| crystal | case | functional | remark | result |
|---|---|---|---|---|
| amorphous HfO2 with 6.7 OH per nm² | reaction Ru(chd)(CO)3 → Ru(chd)(CO)2* + CO (Ru(chd)(CO)3 = tricarbonyl(1,3-cyclohexadiene)ruthenium), 1.19 nm² cell | rev-vdW-DF2//r2SCAN+rVV10 | not checked against measurements; one patch of a glass that a learned potential made | ΔE_rxn (separated reactants → adsorbed products) 0.36 eV; reaction energy between isolated reactants and isolated products 0.51 eV; product desorption energy 0.15 eV |
| reaction Ir(EtCp)(CO)2* → Ir(cyclo[C(CHCH3)CHCHCHCH])(CO)2* + H* on Ir(111) | - | rev-vdW-DF2 | this method puts whole depositions too far uphill | reaction energy at infinite separation of the adsorbed species -0.65 eV |
| porous OSG (SiCOH) with CH3/Si = 2/3 (Si27C18O45H54 cell) | reaction Si-CH3 + H2O → Si-OH + CH4 of one molecule with one Si-CH3 bond, at one 1.84 Å bond picked for a low transition state, with the attacked Si bonded to 3 O and 1 C, and the leaving C to 3 H and 1 Si at angles of 110°, 111° and 111° to the bond | r2SCAN on r2SCAN+rVV10 geometries | the same calculation in r2SCAN+rVV10 missed its lab check on reaction energies; the glass is a bond-switching model; includes a lasting rearrangement of the glass | energy of reaction (referenced to the free gas and pristine glass, with the byproduct desorbed to the gas phase, negative when favorable) -1.23 eV |
| the reaction cyclo[CH2CH2CH2CH2CH]* → cyclo[CH2CH2CH2CHCH]* + H* on Al-terminated θ-CuAl2(001) | - | rev-vdW-DF2 | not checked against measurements | reaction energy at infinite separation of the adsorbed species 0.13 eV |
| the reaction MoOCl* → MoCl* + O* on Si-terminated tetragonal MoSi2(112) | - | RPBE//rev-vdW-DF2 | this method puts whole depositions too far uphill | reaction energy at infinite separation of the adsorbed species -0.03 eV |
| reaction (Cp)* → CHCHCHCHCH* on Si-terminated C49-TiSi2(021) (axes a < c < b) | - | r2SCAN+rVV10//rev-vdW-DF2 | not checked against measurements | reaction energy at infinite separation of the adsorbed species -0.20 eV |
| elementary step cyclo[C(C(CH)(CH2))CCHC(CH2)CHCH]* + O* -> cyclo[C(C(C)(CH2))CCHC(CH2)CHCH]* + OH* on the Ru(10-15) surface | - | rev-vdW-DF2 | not checked against measurements | reaction energy at infinite separation of the adsorbed species 0.19 eV |
| Langmuir–Hinshelwood step Zn(C2H5)* + MoOF4* → Zn(C2H5)F* + MoOF3* on Mo(110) | - | RPBE//rev-vdW-DF2 | this method puts whole depositions too far uphill | reaction energy at infinite separation of the adsorbed species 0.11 eV |
| clean W(110) | reaction HfCl4 → HfCl3* + Cl* at a full inhibitor layer of 1,3-dimethylimidazol-2-ylidene (bound by IMe → C5H7N2* + ½ H2; 3.4 per nm²), 1.48 nm² cell | optB88-vdW//r2SCAN+rVV10 | not checked against measurements; the inhibitors move aside, over an unknown barrier | ΔE_rxn (separated reactants → adsorbed products) -0.30 eV |
| amorphous TiO2 with 4.1 OH per nm² | reaction Ru(tmm)(CO)3 → Ru(tmm)(CO)2* + CO (Ru(tmm)(CO)3 = tricarbonyl(trimethylenemethane)ruthenium), 1.46 nm² cell | rev-vdW-DF2//r2SCAN+rVV10 | not checked against measurements; one patch of a glass that a learned potential made | ΔE_rxn (separated reactants → adsorbed products) 0.68 eV; reaction energy between isolated reactants and isolated products 0.94 eV; reaction energy from the separated reactants to the separated products, with the surface annealed 0.85 eV; product desorption energy 0.27 eV |
| Si(111) with one H on each top Si atom | etch step F2(g) → F (on a further H) + F (on a further Si), with the surface's Si-H parted, which frees HF (the first reaction of F2 near the Si-Si back bond of (*Si)SiF3), 1.15 nm² cell | rev-vdW-DF2//r2SCAN+rVV10 | not checked against measurements | energy of the product relative to the separated reactants -6.63 eV |
| bare TiN(100) | reaction SiH3(NSi2H6) → SiH2(NSi2H6)* + H*, 1.16 nm² cell | RPBE//r2SCAN+rVV10 | not checked against measurements | ΔE_rxn (separated reactants → adsorbed products) 0.91 eV |
| (3 NH2 + 1 NH3) per 4 top Al atoms on AlN(0001) | reaction Ru(chd)(CO)3 → Ru(chd)(CO)2* + CO (Ru(chd)(CO)3 = tricarbonyl(1,3-cyclohexadiene)ruthenium), 1.00 nm² cell | ωB97M-V//r2SCAN+rVV10 | not checked against measurements; the polar slab has an unscreened field | ΔE_rxn (separated reactants → adsorbed products) 1.32 eV; reaction energy between isolated reactants and isolated products 1.53 eV; product desorption energy 0.21 eV |
| cleavage of adsorbed cyclo[CH(SiH)CHCHCHCH] into adsorbed cyclopentadienyl and adsorbed SiH on the mixed Ni/Si-terminated NiSi(111) surface | - | r2SCAN+rVV10//rev-vdW-DF2 | not checked against measurements | reaction energy at infinite separation of the adsorbed species -1.15 eV |
| decomposition of chemisorbed or physisorbed CH3N(CH2)CH3 to surface-bound CH3N(CH)CH3 and H on Al/Rh-terminated RhAl(110) | - | rev-vdW-DF2 | not checked against measurements | reaction energy at infinite separation of the adsorbed species 0.15 eV |
| the reaction CH3C* + O* → CH2C* + OH* on Cu(111) | - | r2SCAN+rVV10//rev-vdW-DF2 | not checked against measurements | reaction energy at infinite separation of the adsorbed species -0.36 eV |
| elementary step Al(CH3CH(CH2)CH3)I2* ⟶ AlI2* + CH3CH(CH2)CH3* on Al/Sc-terminated Al3Sc(111) | - | RPBE//rev-vdW-DF2 | this method puts whole depositions too far uphill | reaction energy at infinite separation of the adsorbed species 0.56 eV |
| decomposition of chemisorbed or physisorbed CH3NC to surface-bound CH2NC and H on Co/Si-terminated CoSi(100) | - | RPBE//rev-vdW-DF2 | not checked against measurements | reaction energy at infinite separation of the adsorbed species 0.96 eV |
| the reaction chain-C6* → 2 CCC* on Al/Ir-terminated IrAl(110) | chain-C6: a chain of bare carbon atoms | r2SCAN+rVV10//rev-vdW-DF2 | not checked against measurements | reaction energy at infinite separation of the adsorbed species 0.67 eV |
| amorphous Si3N4 with 4.3 NH2 and 4.3 NH per nm² | reaction CoCp(CO)2 → CoC7H5O2* (in which the surface's Si-N bond parts; CoCp(CO)2 = dicarbonyl(cyclopentadienyl)cobalt), 1.16 nm² cell | r2SCAN+rVV10 | not checked against measurements; its edge-sharing tetrahedra may be unusually reactive; one patch of a glass that a learned potential made; the slab has a lower form | reaction energy with the products still adsorbed and the surface annealed, referenced to the separated reactants -0.81 eV |
| amorphous SiC:H dielectric whose H atomic fraction is 42% (represented by Si40C44H60) | reaction Si-Si + H2 → Si-H + H-Si of one molecule with one Si-Si bond, at one 2.28 Å bond picked as typical, with the attacked Si bonded to 2 C and 2 Si, and the leaving Si to 3 C and 1 Si at angles of 103°, 112° and 117° to the bond | r2SCAN+rVV10 | this method missed its lab check on reaction energies; the glass is a bond-switching model | energy change on reaction, starting from the free gas and the gas-free glass (negative when favoured) 0.92 eV |
| Si0.5Ge0.5(100), with OH on each dimer's Si and H on its Ge, on alternate sides of the row | reaction OH* + BuSH → SBu* + H2O (BuSH = butanethiol), 1.22 nm² cell | r2SCAN+rVV10 | not checked against measurements; one random arrangement of the alloy | ΔE_rxn (separated reactants → adsorbed products) -0.52 eV; reaction energy between isolated reactants and isolated products -0.02 eV; reaction energy from the separated reactants to the separated products, with the surface annealed -0.15 eV; product desorption energy 0.49 eV |
| the reaction H2* → 2 H* on Si-terminated ZrSi2(021) (axes c < a < b) | - | RPBE//rev-vdW-DF2 | not checked against measurements | reaction energy at infinite separation of the adsorbed species -0.93 eV |
| Ta(NH)F4_ads → Ta(HF)NF3_ads on TaN(10-11) (ε phase, N surface termination) | - | optB88-vdW//rev-vdW-DF2 | this method puts whole depositions too far uphill | reaction energy at infinite separation of the adsorbed species 1.17 eV |